Computed values

transition-state theory on PBE0-D3(BJ) with Lindemann falloff run on gas-phase reaction AlH2Br → AlBr + H2 (remark: the same calculation in ωB97M-V missed its lab check on main-group rates) finished: base-10 logarithm of the reaction rate constant in s⁻¹ at 300 °C in N2 at 100 Pa = -15.2